{"formula": "Ni2LaGe", "sg": "Cmcm, no. 63", "case": "+1.6% (001) biaxial strain", "xc": "HSEsol", "theoretical band gap [eV]": 0.00}
{"formula": "CrCoRbF6", "sg": "P312, no. 149", "xc": "HSE06", "largest spin moment on one atom [μB]": 2.636}
{"formula": "Zn3CdCsAs3", "sg": "Pmm2, no. 25", "xc": "r²SCAN", "volume [Å³ per atom]": 24.6}
{"formula": "Ti2VPt", "sg": "Ama2", "xc": "HSE06", "theoretical band gap [eV]": 0.00}
{"formula": "EuSe2", "sg": "Immm", "xc": "MACE-MPA-0 (machine-learned potential)", "energy of formation [eV per atom]": -1.31}
{"formula": "VPtSe4", "sg": "C2/m", "xc": "MS2", "net moment [μB per atom]": 0.22}
{"formula": "AuBaGe3", "sg": "I4mm, no. 107", "xc": "MACE-MPA-0 (machine-learned potential)", "volume [Å³ per atom]": 23.7}
{"formula": "NOCl", "sg": "Pnma, no. 62", "xc": "HSE06+D3", "theoretical band gap [eV]": 2.69}